Calculated properties

compound & case & theory & remark & result \\
\hline
Si$_2$H$_6$* on Rh(211) at an acac precoverage of 1.7 nm⁻² & 1.78 nm² cell, acac: acetylacetonate & rev-vdW-DF2 & it may split as it lands & length of the longest Si-H bond within the adsorbed species 1.50 Å; Si–Si bond distance in the adsorbate 2.35 Å \\
SiH$_4$ on NiSi(111) with mixed Ni/Si termination and a Me-amd precoverage of 1.9 per nm² & 1.54 nm² cell, Me-amd: N,N'-dimethylacetamidinate & rev-vdW-DF2 & an adsorbed state may be short-lived; the search may have missed a lower arrangement of the layer & length of the longest Si-H bond within the adsorbed species 1.50 Å \\
Si$_3$H$_8$ adsorbed on the CO-precovered Si-terminated CoSi$_2$(111) surface (3.6 CO/nm²) & 1.12 nm² cell & rev-vdW-DF2 & - & length of the longest Si-H bond within the adsorbed species 1.50 Å; longest silicon-silicon bond length in the adsorbate 2.36 Å \\
SiH$_4$ on Ru/Si-terminated CsCl-type RuSi(110) precovered with 12.3 F atoms per square nanometre & 0.97 nm² cell & rev-vdW-DF2 & the surface itself rearranges; the layer rearranges into a lower form than its reference; an adsorbed state may be short-lived; only a state on top of the layer, and a chemisorbed one may have been missed; it may split as it lands; the layer has a lower arrangement that the search missed; may include a further rebuilding of the surface & length of the longest Si-H bond within the adsorbed species 1.50 Å \\